Simulation summary

Within HISS, an isolated sheet of WSTe [R3m] (1 monolayer) (remark: doubtful) is found to have a CBM depth below vacuum of 4.41 eV.
ordered Cd0.5Hg0.5S(110) surface [I-42d] (4.1 Å slab) was studied in HSE06, where its CBM depth below vacuum equals 3.79 eV.
Within LAK, an isolated sheet of La2SnI2 [P-3m1] (2L) is found to have a CBM depth below vacuum of 4.16 eV.
A slab model of the (11-20) surface of CdInSbSe (thickness t ≈ 9 Å (ordered-cell indices), As substitution at the outermost Sb sites) was studied in r2SCAN, where its CBM depth below vacuum equals 4.04 eV.
Within r2SCAN+D3(BJ), an isolated sheet of PuI3 [Cmcm] (2L) is found to have a CBM depth below vacuum of 5.31 eV.
Within HISS+SOC, the (001) surface of CsAu2F7 [C2/c] (12.6 Å film) is found to have a CBM depth below vacuum of 4.75 eV.
Within vdW-DF-cx, the (010) surface of SrHN [Pnma] (9.7 Å film) is found to have a CBM depth below vacuum of 2.03 eV.
Within vdW-DF-C09, B5SbAs4(11-20) surface [R3m] (3.4 Å slab) is found to have a CBM depth below vacuum of 4.11 eV.